zinc-blende ZnS (space group F-43m), vanadium (V, which isn't a vacancy) on Zn's site, in its lowest form at each charge by hybrid DFT (HSE06) (remark: not checked against measurements) → relaxation volume in charge state 0 5.0 Å^3, dE_f/dε for biaxial strain in the (001) plane, tension positive, q = 0 -19 meV/%, lowest slope of formation energy vs. tensile strain among defect orientations, uniaxial stress along [110], charge 0 -18 meV/%, highest slope of formation energy vs. tensile strain among defect orientations, uniaxial stress along [110], charge 0 -1 meV/%
amorphous In-Zn oxide (In:Zn = 1:2), O atom (bonded to 4 Zn; 3.79 Å from the defect) at interstitial H (charge -1; as a hydroxyl; nearest metals Zn at 2.5 Å, Zn at 2.6 Å, Zn at 2.6 Å, In at 2.7 Å and In at 2.7 Å) by DFT (r2SCAN) (remark: such values missed their lab check; a learned potential made the glass; it may ionize in a larger cell; metals trap two of the electrons, and in HSE06 such forms are almost never as stable as charge +1; includes a lasting rearrangement of the glass; the sign means little, as η is near 1) → ¹⁷O quadrupole coupling constant (C_Q) -2.60 MHz, EFG asymmetry parameter η 1
bare Ta(110) surface, ordered monolayer of the phosphonic acid C6H6F9O3P (R-PO(OH)2 → RPO3H* + ½ H2, R = 1H,1H,2H,2H-perfluorohexyl) by rev-vdW-DF2 (remark: this kind of calculation missed its lab check) → surface coverage that minimizes the energy per molecule (out of 2.61, 3.26 and 3.72) 2.61 molecules/nm²
bimolecular gas-phase O-transfer step from IrCl(CO)₃ + N₂O to IrOCl(CO)₃ + N₂ by CCSD(T)//ωB97X-D3(BJ) (remark: the same calculation in ωB97M-V missed its lab check on activation energies; part of the path wasn't followed, so the barrier may be higher; a far lower saddle may exist; its basis overbinds saddles with such heavy atoms, so the barrier is probably too low) → H(TS) − H(separated reactants) at 298 K on the singlet (S = 0) surface 178.2 kJ/mol
uncharged aqueous species [WF₄(H₂O)₂], octahedral, triplet by ωB97M-V/SMD//B3LYP-D4 with no outer waters → highest occupied MO energy -8.041 eV, lowest unoccupied molecular orbital (LUMO) energy (state may be diffuse) 0.381 eV, implicit solvation energy -142.5 kJ/mol, μ 2.18 D
clean Si(001)-2×1, strained by +1.5% in its plane, reaction SiH2Cl2(g) → SiHCl2* + H* (dissociative adsorption) at the two atoms of one dimer (bare Si and bare Si), 2.44 nm² cell by RPBE//r²SCAN+rVV10 (remark: not checked against measurements) → adsorption energy before reaction (negative if bound) 0.25 eV
monoclinic zirconium oxide, Ge–vacancy defect pair (Ge(Zr)–Vac(O)), charge +1, spin 1/2, on the O site with 3 Zr at a mean 2.09 Å, about C1 symmetry, nucleus: O with 1 Ge at 2.09 Å and 3 Zr at 2.15 to 2.29 Å, 2.09 Å from the atom with the most spin by hybrid DFT (HSE06) (remark: this charge is never the stable one) → smallest-magnitude principal value of the ¹⁷O hyperfine tensor -60.3 MHz, ¹⁷O HFC principal value A_ii (second largest in magnitude) -60.7 MHz, principal component of A(¹⁷O) with the largest absolute value -108 MHz, core contribution to the ¹⁷O Fermi contact term 12.3 MHz
reaction Co(acac)2(g) + 6 HCOOH(g) → Co(s) + 16 CO(g) + 13 H2(g), acac: acetylacetonate by RPBE//rev-vdW-DF2 (remark: this method missed its lab check, putting depositions too far uphill) → electronic reaction energy ΔE_r 17.62 eV, free energy change of the reaction at 200 °C, 1 bar of each gas -0.57 eV, free energy change of the reaction at 300 °C, 1 bar of each gas -3.63 eV, free energy change of the reaction at 400 °C, 1 bar of each gas -6.70 eV
an N dangling bond (backed by three Ga) with S in place of the N near the interface of SiO2 on the polar faces of GaN, 1.1 Å into the GaN from interface 2, the N face, (000-1), of GaN against SiO2 by hybrid DFT (HSE06) (remark: one site in one model; not checked against measurements) → passivation reaction energy (negative if exothermic) exchanging atoms with orthorhombic S8 and N2 molecules (Fermi level at mid-gap of GaN) -1.53 eV
first transition structure in the reaction where the H₂F₃⁻ anion cleaves the Si–N bond of Si(NH₂)(OH)₂–N(SiH₃)₂ (a molecular model of silicon nitride) in water, 3 further explicit waters, etchant at 1 mol/L, associative path; at this point: Si-F forms by ωB97M-V/SMD//B3LYP-D4 → Wiberg index of the scissile Si–N bond to the leaving group 0.77, q_IAO(central Si) 1.84 e, IAO charge on the leaving N -1.32 e, Wiberg bond order (WBO) of the forming silicon–fluorine bond 0.19
dissociation of adsorbed cyclo[CCH(O)CH₂CH₂CHCHCH₂CH₂] into cyclo[CCH(O)CH₂CH₂CCHCH₂CH₂]* and H* on Ir(100) by r²SCAN+rVV10//rev-vdW-DF2 (remark: the same calculation in rev-vdW-DF2 missed its lab check) → forward barrier E_a,fwd, referenced to the adsorbed reactant 0.08 eV
amorphous In-Ga-Zn oxide (In:Ga:Zn = 2:1:1), O atom (bonded to 2 In, 1 Ga and 1 Zn; 2.97 Å from the defect) at an O vacancy with one H 3.4 Å away (charge -1; as H on metal; the missing O was bonded to 3 In and 1 Zn; the metals nearest to the vacant site are Ga at 1.6 Å, In at 1.7 Å, In at 2.4 Å, Zn at 3.0 Å and In at 3.6 Å) by LAK on r²SCAN geometries (remark: such values missed their lab check; a learned potential made the glass; metals trap two of the electrons, and in HSE06 such forms are almost never as stable as charge +1; the sign means little, as η is near 1) → ¹⁷O quadrupole coupling constant (C_Q) 1.68 MHz
Al–O bond cleavage in AlF₂(H₂O)-OAl(OH)₂(H₂O) (a cluster model of Al₂O₃) by HF in aqueous solution, 3 further explicit waters, etchant at 1 mol/L, a path on which the metal first binds the new group by ωB97M-V/SMD//B3LYP-D4 (remark: this method missed its lab check; the metal has fewer neighbors than in many solids, so may react far more easily than its film; the metal may hold too few waters; ωB97M-V's barriers on metals are below measured ones; forms with a further bridge, which can be much lower, were left out) → gas-phase electronic energy component of the Gibbs free energy of activation at 25 °C 55.4 kJ/mol, continuum solvation contribution to the Gibbs energy of activation at 25 °C -6.9 kJ/mol, contribution of the zero-point energy change to the free energy of activation at 25 °C -5.8 kJ/mol, thermal enthalpy correction to ΔG‡ (excluding ZPE) at 25 °C 1.4 kJ/mol, entropic component of the activation free energy (−TΔS, 25 °C) -5.7 kJ/mol
an In dangling bond (backed by two As and one O) near the interface of HfO2 on In-terminated InAs(001), 0.3 Å into the InAs from interface 1, the upper cation-terminated (001) face of InAs against HfO2, total charge 0, reaction: In• + HCl → In-Cl + H by DFT (r2SCAN) (remark: one path at one site in one model; the released atom ends up bonded, not free; the start is hardly a minimum; only H's modes are counted, with one too many at the saddle; not checked against measurements) → ZPE correction to the forward barrier (H) -0.024 eV, zero-point vibrational energy (ZPVE) correction to the forward barrier height, deuterium case -0.017 eV, ZPE correction to the reverse activation energy (H) -0.078 eV, ΔZPE of the reverse barrier with deuterium -0.055 eV, zero-point energy of the products minus that of the reactants, with hydrogen 0.055 eV, ZPE correction to ΔE_rxn with D in place of H 0.039 eV
alpha-Al2O3 (space group R-3c), Si on Al's site next to Y on Al's site, charge 0, spin 1/2, about C3 symmetry, nucleus: Al with 6 O at 1.79 to 2.00 Å, 3.76 Å from the atom with the most spin, mean of 3 alike by PBEsol on HSE06 geometries (remark: this charge is never the stable one; the isotropic part lacks core polarization) → isotropic ²⁷Al HFCC 14.2 MHz, axial part b of the aluminum-27 hyperfine interaction (A∥ = A_iso + 2b) 0.93 MHz
DEZ on clean RuO₂(110), coverage 0.85 per nm², intact by vdW-DF2 (remark: at best metastable, as a reacted form is lower in r2SCAN+rVV10) → min. d(Zn–Ru), adsorbate Zn to surface Ru 2.92 angstrom
rutile tin(IV) oxide (space group P4₂/mnm), Nb–Zn defect pair (Nb(Sn)–Zn(Sn)), charge +1, spin 1, about C1 symmetry, nucleus: Nb with 6 O at 1.83 to 2.10 Å, part of the defect, 4.89 Å from the atom with the most spin by hybrid DFT (HSE06) (remark: transition-metal guests' couplings missed their lab check) → A_iso(⁹³Nb) -0.05 MHz, dipolar ⁹³Nb hyperfine coupling T (A∥ = A_iso + 2T) 0.12 MHz
In–N bond scission in InF₂(H₂O)-NHIn(OH)₂(H₂O), a molecular model of InN, via acidic hydrolysis with H₃O⁺ in water, 3 further explicit waters, etchant at 1 mol/L, hydrolysis by PBE0-D3(BJ)/SMD//B3LYP-D4 (remark: this method missed its lab check; the change with temperature is unreliable; the metal has fewer neighbors than in many solids, so may react far more easily than its film; the metal may hold too few waters; ωB97M-V's barriers on metals are below measured ones; forms with a further bridge, which can be much lower, were left out) → log10 of the Eyring rate constant per bond (s⁻¹) at 80 °C and 1 M etchant 1.3, log10 of the Eyring rate constant per bond (s⁻¹) at 160 °C and 1 M etchant 3.5
N₂ on Ru(0001) with 1.9 preadsorbed MeCp ligands per nm², 1.59 nm² cell by rev-vdW-DF2 (remark: this method missed its lab check on clean surfaces; the clean surface's cell may differ in width) → weakening of adsorption relative to the clean surface (positive if weaker) -0.09 eV
one additional He atom incorporated in an amorphous WSi₂ matrix, mean over cells by r²SCAN on a learned potential's geometries (remark: a learned potential made the glass; too high, as those sites weren't relaxed in DFT) → median energy of its other sites above the most stable 2.48 eV
wurtzite GaN with Zn on 25% of the cation sites and Mo on 8.33% of the cation sites, stress-free, one quasi-random Ga32Zn12Mo4N48 cell, lowest unconstrained path found for polarization reversal in 48 formula units by DFT (LDA) (remark: not checked against measurements; an electronic state is unsure; a structure has almost no gap, so the k-mesh may be too coarse) → transition-state energy for polarization switching, relative to the initial polar state 102.1 meV per formula unit
amorphous indium-zinc oxide (2:1 In:Zn), O atom (bonded to 4 In; 3.60 Å from the defect) at an O vacancy holding two H (charge +2; as one H on metal and a hydroxyl; the missing O was bonded to 4 In; nearest metals In at 1.9 Å, In at 2.4 Å, In at 2.5 Å, In at 2.9 Å and Zn at 3.5 Å) by LAK on r²SCAN geometries (remark: such values missed their lab check; a learned potential made the glass) → ¹⁷O quadrupole coupling constant (C_Q) -1.61 MHz
α-Ga₂O₃ (R-3c) with a 3.12% Ti fraction on the Ga sublattice (1.3×10²¹ cm⁻³), periodic array of neutral dopants, at the undoped r2SCAN lattice, site symmetry 1, no spin-orbit coupling by DFT (r2SCAN) (remark: the same calculation in HSE06 missed its lab check; another form is close in energy, and other methods may prefer it; dopant states pin the Fermi level, so the carrier count is an estimate) → height of the Fermi level above the valence band top 3.791 eV
aqueous cleavage of the Si-O bond of Si(C(CH3)3)(CH3)2-OSiH3 (a cluster model of a silylated oxide or low-k film) by OH⁻, 3 further explicit waters, etchant at 1 mol/L, associative path by PBE0-D3(BJ)/SMD//B3LYP-D4 (remark: this method missed its lab check; the change with temperature is unreliable) → log10 of the Eyring rate constant per bond (s⁻¹) at 80 °C and 1 M etchant -3.5